We ran r²SCAN on CoLuMnSi2 (I-4m2) and found that its enthalpy of formation is -0.65 eV atom⁻¹.
When GeIrLu (P-62m) is calculated with r²SCAN, the enthalpy of formation is -1.00 eV atom⁻¹.
We ran r²SCAN on O4PaY (I4_1/amd) and found that its enthalpy of formation is -4.02 eV atom⁻¹.
We ran r2SCAN+rVV10 on CsLuHf2O6 (P-31m) and found that its enthalpy of formation is -3.44 eV atom⁻¹.
When NNaSr (C2/m) is calculated with r2SCAN+rVV10, the enthalpy of formation is -0.42 eV atom⁻¹.
When Ti2OsSi (F-43m) is calculated with PBE, the enthalpy of formation is -0.50 eV atom⁻¹.
We ran r²SCAN on H4NNa (Cc) and found that its enthalpy of formation is -0.27 eV atom⁻¹.
We ran r²SCAN on FeTiSiO5 (Cc) and found that its enthalpy of formation is -2.71 eV atom⁻¹.
When PtSi2 (Pa-3) is calculated with PBE, the enthalpy of formation is -0.29 eV atom⁻¹.
When LiTbMgHg4 (R3m) is calculated with r²SCAN, the enthalpy of formation is -0.35 eV atom⁻¹.
We ran PBE on BeLi6Si2 (R-3m) and found that its enthalpy of formation is -0.18 eV atom⁻¹.
We ran r2SCAN+rVV10 on CaH2O4Sn (Fdd2) and found that its enthalpy of formation is -2.02 eV atom⁻¹.
We ran PBEsol on BiCsF6Rb2 (R3) and found that its enthalpy of formation is -2.64 eV atom⁻¹.
When AlS4V2 (I4_1/amd) is calculated with r²SCAN, the enthalpy of formation is -1.28 eV atom⁻¹.
We ran PBE on ZnNiMn3O8 (P1) and found that its enthalpy of formation is -1.49 eV atom⁻¹.
We ran r2SCAN+D4 on TiI2F2 (Immm) (no spin) and found that its enthalpy of formation is -2.26 eV atom⁻¹.
When LiNaO4Tc (Imma) is calculated with r²SCAN, the enthalpy of formation is -1.82 eV atom⁻¹.
We ran HSE06+D3 on CaSnCl4 (C2/m) and found that its enthalpy of formation is -1.88 eV atom⁻¹.
We ran r²SCAN on Ni6Y13 (Im-3) and found that its enthalpy of formation is -0.19 eV atom⁻¹.
We ran r²SCAN on Al5CuLa2Pd2 (Ibam) and found that its enthalpy of formation is -0.69 eV atom⁻¹.
We ran r²SCAN on Fe4Mn3P (Im-3m) and found that its enthalpy of formation is 0.09 eV atom⁻¹.
When Zr8O3 (I4/mmm) is calculated with r²SCAN, the enthalpy of formation is -1.57 eV atom⁻¹.
When Fe2NiS6 (Pnnm) is calculated with r2SCAN+rVV10, the enthalpy of formation is -0.50 eV atom⁻¹.
When CuS3Ta (Pnma) is calculated with r2SCAN+D4, the enthalpy of formation is -0.92 eV atom⁻¹.
When CaSnZn (P6_3mc) is calculated with r2SCAN+rVV10, the enthalpy of formation is -0.61 eV atom⁻¹.
When DyLi2Pb (Fm-3m) is calculated with r²SCAN, the enthalpy of formation is -0.35 eV atom⁻¹.
When Ba(BF4)2 (Fm-3m) is calculated with r²SCAN, the enthalpy of formation is -3.47 eV atom⁻¹.
We ran PBE on Sr2La3Sb3 (P63/mcm) and found that its enthalpy of formation is -0.93 eV atom⁻¹.
We ran r²SCAN on CoH7K2 (P-42m) and found that its enthalpy of formation is -0.17 eV atom⁻¹.
We ran r²SCAN on TiMoOs2 (Fm-3m) and found that its enthalpy of formation is -0.17 eV atom⁻¹.
We ran r2SCAN+D4 on AsF6H (Cm) and found that its enthalpy of formation is -2.09 eV atom⁻¹.
When Cu3SiTe3 (R-3) is calculated with r²SCAN, the enthalpy of formation is -0.03 eV atom⁻¹.